Calculated properties

Crystal  Symmetry  Case  Functional  Remark  Result
an extra Ge atom in porous organosilicate glass (SiCOH) with two methyl groups to three Si  -  charge +2, mean over cells' lowest sites  r²SCAN  this method missed its lab check; the glass is a bond-switching model  distance from Ge to its nearest atom 2.04 Å
amorphous HfO₂/amorphous Al₂O₃ heterostructure  -  O atom (bonded to 3 Hf at 2.03 to 2.12 Å; 2.8 Å from the defect's centre; 5.8 Å into the amorphous HfO2 from the other interface) at interstitial H (charge -1; 4.2 Å into the amorphous HfO2 from the interface) in a stack  HSE06  one small model of the interface; includes a wider rearrangement of the stack  intrinsic-atomic-orbital (IAO) charge of O (ground state) -0.77 e
clean rutile TiO₂ (110) surface  -  ordered monolayer of the carboxylic acid C12H24O2 (R-COOH → RCOO* + H*, R = undecyl, H* on a surface anion)  optB88-vdW on rev-vdW-DF2 geometries  not checked against measurements; sensitive to the slab's thickness; a small difference, which magnifies errors; at one density or more, not every molecule is bonded to the surface; at one density or more, protons moved, so the layer isn't quite the equation's product  reaction energy per added molecule (on going from 3.49 to 5.23 per nm², negative if favourable) -2.2 eV
α-cristobalite SiO₂(101) slab bearing 4.9 single silanols (≡Si-OH) per square nanometer of surface  -  band of the antisymmetric Si-O stretch of O bonded to two Si (one mode per cell) at the reacting site before the step O-SiMe3* + ZrCp(NMe2)3 → O-Zr(C5H5)(NMe2)2* + SiMe3(NMe2) (earlier: SiMe3(NMe2) binds at O-H and loses NMe2 as HNMe2), 1.6 nm² cell  PBEsol  -  mean length of the stretching bonds 1.637 Å
the reaction Pt(CH3)2(CO)2* → Pt(CH3)(CO)2* + CH3* on Si-terminated PtSi(011) (axes b < a < c) precovered with 15.8 Si per nm²  -  1.58 nm² cell  rev-vdW-DF2  this method missed its lab check on clean surfaces' barriers; the barrier may be too high, as the path starts above the reactants' lowest state; the surface itself rearranges; the search may have missed a lower arrangement of the layer  energy of the transition state relative to the gas-phase reactant -0.45 eV; energy of the transition state less that on the clean surface, both relative to the gas 0.61 eV
OH-terminated amorphous InGaZnO₄ (6.9 OH nm⁻²)  -  F atom (in a molecule with no bond to the surface; bonded to Cl) of intact adsorbed ClF3, coverage 0.86 per nm²  r2SCAN ΔSCF on r2SCAN+rVV10 geometries  not checked against measurements; one small patch, and a learned potential made the glass; the surface is metastable, as it has a lower form; at best metastable, as a reacted form is lower; less sure, as electrons probably drifted into a level that the hole pulls down  core-level F 1s binding-energy shift (relative to F bonded to Cl in gaseous ClF3, 1.71 Å from its heavy neighbour) -2.47 eV; final-state (screening) part of the F 1s shift (relative to F bonded to Cl in gaseous ClF3, 1.71 Å from its heavy neighbour) -1.93 eV
H interstitial in an amorphous In-Y mixed oxide (In:Y = 5:1 by moles of metal)  -  mean over sites  HISS + transition-state theory with r2SCAN prefactors  a learned potential made the glass; not checked against measurements  log10 of the lowest-barrier hop's rate per second (charge +1, the proton moves to another O, at 100 °C) 4.3; log10 of the lowest-barrier hop's rate per second (charge +1, the proton moves to another O, at 250 °C) 6.8
RuTi  Pm-3m  Sc migration by the vacancy mechanism, on Ti's site, paired with a vacancy of Ti  RPBE on r2SCAN geometries  not checked against measurements; an upper bound; activation energies built on it missed their lab check  migration barrier (in all three dimensions) 2.39 eV; top of the highest hop in which the guest moves (above the lowest guest-vacancy pair) 1.99 eV
ordered GeSe₀.₂₅S₀.₇₅  #2  oxygen substituting for sulfur, an ordered alloy, on the 2i site with 3 Ge neighbours at a mean 2.43 Å  DD-RSH-CAM  a charge may not be stable; a further charge may be stable  highest stable charge 0.00 e; lowest stable charge -2 e
reaction Ru(chd)(CO)3* + O* → Ru(CO)3* + cyclo[CH(O)CH2CH2CHCHCH]* on Ru(10-11)  -  chd: 1,3-cyclohexadiene  harmonic transition-state theory on r2SCAN+rVV10//rev-vdW-DF2  the same calculation in rev-vdW-DF2 missed its lab check on barriers; a ligand is bound by another atom than usual; only an estimate, as no saddle converged  log10 of the backward rate constant in s⁻¹ (300 °C, per site at unit coverages) -0.8
zinc blende silicon carbide  -  silicon vacancy neighboring antimony substituting for silicon, in the lowest form on its migration path  r²SCAN  not checked against measurements  lowest principal value of the elastic dipole (positive if it expands the crystal) (charge +1, Fermi level at the valence band top) -20.8 eV; middle principal value of the elastic dipole (positive if it expands the crystal) (charge +1, Fermi level at the valence band top) 0.8 eV; highest principal value of the elastic dipole (positive if it expands the crystal) (charge +1, Fermi level at the valence band top) 14.0 eV
Br-covered Pd(111) at a coverage of 1.3 Br atoms/nm², starting from the clean surface  -  removal of one surface atom as Pd(g), 0.79 nm² cell  rev-vdW-DF2//r2SCAN+rVV10  not checked against measurements; an upper bound; its electronic state is in doubt; r2SCAN+rVV10's magnetism here may be an artefact  removal energy (at the easiest site found, with any ligands taken from the surface) 4.89 eV